DFT results

At the rev-vdW-DF2//r²SCAN+rVV10 level, the etch step CH3Cl(g) → CH3 (on 1 O) + Cl (on 2 Zn) (CH3Cl breaking its C-Cl bond) on clean w-ZnO(10-10) (1.34 nm² cell) (remark: not checked against measurements) shows an activation barrier (from the adsorbed state) of 1.16 eV, a transition-state energy (relative to the separated reactants) of 0.51 eV and a reverse barrier of 1.91 eV.
At the optB88-vdW//r²SCAN+rVV10 level, the reaction MoO2Cl2 → MoO2Cl* + Cl* at a full inhibitor layer of acetylacetone (enol) (bound by Hacac → C5H7O2* + ½ H2; 3.4 per nm²) on bare TiN(100) (1.78 nm² cell) (remark: not checked against measurements; the adsorbed precursor is ionized, so this holds only at about one per cell) shows an activation barrier (from the adsorbed state) of 1.40 eV.